diamond cubic Si (space group Fd-3m), interstitial Os, charge -1, spin 1/2, about D2d symmetry, nucleus: Si with 4 Si at 2.35 to 2.36 Å, 4.48 Å from the atom with the most spin, mean of 4 alike; r2SCAN on HSE06 geometries (remark: the isotropic part lacks core polarization); ²⁹Si Fermi contact term 2.94 MHz; ²⁹Si anisotropic hyperfine parameter b (with A∥ = a + 2b) -0.15 MHz